HSE06 predicts that orthorhombic Y<sub>3</sub>Si(010) (Pnma) (4.5 Å thick film) has a work function φ of 2.95 eV. r²SCAN predicts that hexagonal Pd<sub>2</sub>Sn(10-10) (P-62m) (12.8 Å thick film) has a density of states within about 0.2 eV of the Fermi energy of 0.296 states/eV per atom. PBEsol predicts that rhombohedral ZnSnSbBi(11-20) (R3m) (4.5 Å thick film) has an ionization energy of 4.64 eV. r²SCAN predicts that the (010) surface of Fe2Pt3 (Fdd2) (12.9 Å film) (remark: doubtful: the cells may differ in a second way, such as a distortion that only some of them made, so their differences needn't come from the stated change) has a density of states within about 0.2 eV of the Fermi energy of 0.738 states/eV per atom, a spin polarisation near the Fermi level of -54.71 % and a largest atomic spin magnetic moment of 3.338 μ_B. HSEsol gives Cd substituting for Cu in Sc4AgCu (P4/mmm) (1 in 4) a density of states within about 0.4 eV of the Fermi energy of 0.749 states/eV per atom, a spin polarisation near the Fermi level of 10.03 % and a largest atomic spin magnetic moment of 0.498 μ_B. PET-OMat-S (machine-learned potential) predicts that a neutral cobalt vacancy defect in orthorhombic CaCoGa<sub>4</sub> (Pmma) (24-site supercell, all Δμ = 0 relative to the elemental phases) has a ΔE<sub>f</sub> of 1.08 eV. N12 predicts that α-PbCl2-type MnF<sub>2</sub>(010) (10.5 Å thick film) (remark: not the ground state) has an ionization energy of 5.59 eV. HSE06 gives tetragonal RhPt<sub>5</sub>Pd<sub>4</sub> (P4/mmm) (remark: doubtful: it includes the strain energy of another functional's geometry) a heat of formation of -0.03 eV/atom. r²SCAN predicts that orthorhombic GaAl<sub>5</sub>As<sub>3</sub>Sb<sub>3</sub> (Pmm2) has a calculated widest band gap in the vicinity of the Fermi level of 1.045 eV and a calculated energy separation between the highest filled and lowest empty states of 1.045 eV. r²SCAN gives tetragonal Co<sub>3</sub>Ni(100) (I4/mmm) (7.0 Å thick film) an E<sub>surf</sub> of 2.57 J/m². HSE06 gives zinc-site cadmium in tetragonal Mg<sub>5</sub>ZnO<sub>6</sub> (P4/mmm) (1-in-4 replacement) a calculated widest band gap in the vicinity of the Fermi level of 3.937 eV and a calculated energy separation between the highest filled and lowest empty states of 3.937 eV. SOGGA gives nitrogen-site arsenic (next to 3 Sc and 3 Zr) in rhombohedral Sc<sub>3</sub>Zr<sub>5</sub>N<sub>8</sub> (R-3m) (1-in-16 replacement) (remark: doubtful: it includes the strain energy of another functional's geometry) a substitutional energy of 4.65 eV.